{"compound": "Hf2Pt3Au3", "space_group": "R32", "method": "r²SCAN", "small-sphere absorption in water over the 400–700 nm range [μm²/μm³]": 11, "small-sphere absorption in water over the 700–1350 nm range [μm²/μm³]": 5.2}
{"compound": "C17H17N3OS", "space_group": "P-1", "method": "r2SCAN+rVV10", "E_above_hull [meV per atom]": 219, "cohesive energy [eV/atom]": 4.94, "crystallographic density Dx [g/cm³]": 1.42}
{"compound": "CaNpZrO6", "space_group": "P-31c", "method": "r2SCAN+U", "per-atom electron population of the occupied Np(6d) states": 1.6, "band center ε_6d − E_VBM of occupied Np states [eV]": -3.34, "per-atom electron population of the occupied Np(5f) states": 3.5, "band center ε_5f − E_VBM of occupied Np states [eV]": -1.43, "per-atom electron population of the occupied Zr(4d) states": 1.7, "band center ε_4d − E_VBM of occupied Zr states [eV]": -2.94}
{"compound": "tetragonal Tl4GaBr5 (thallium gallium bromide)", "space_group": "I4/mmm", "method": "r2SCAN+rVV10", "E_above_hull [meV per atom]": 80, "cohesive energy [eV/atom]": 2.81, "crystallographic density Dx [g/cm³]": 6.15, "formation energy with SOC [eV/atom]": -0.755}
{"compound": "CaYNi2P2", "space_group": "P-3m1", "method": "r²SCAN", "C11 [GPa]": 225, "C12 [GPa]": 92.7, "C13 [GPa]": 59.5, "C33 [GPa]": 146, "C44 [GPa]": 52.1, "C14 [GPa]": -2.6}
{"compound": "orthorhombic TiNb2Ge (titanium niobium germanide)", "space_group": "Cmcm", "method": "r²SCAN", "calculated band gap Eg [eV]": 0.0}
{"compound": "LiTl2MnBr5", "space_group": "Cmc21", "method": "r2SCAN+U+rVV10", "magnitude of e²qQ/h at the Mn site [MHz]": 14.7, "highest Mn NQR frequency [MHz]": 3.95}
{"compound": "LaZnIn3", "space_group": "I-4m2", "method": "r²SCAN", "average QTAIM atomic volume of La [Å^3]": 26.6, "average QTAIM atomic volume of Zn [Å^3]": 20.7, "average QTAIM atomic volume of In [Å^3]": 26.6}